| Compound | Method | Band gap pressure coefficient [meV/GPa] | Calculated dE_g/d ln V [eV] | Calculated direct band gap deformation potential ∂Eg,dir/∂ln V [eV] | Volume dependence of the magnetic moment, ∂ln m/∂ln V | K [GPa] |
|---|---|---|---|---|---|---|
| triclinic potassium gadolinium molybdate | r2SCAN meta-GGA | -23.0 | 1.16 | 1.28 | 0.01 | 50.5 |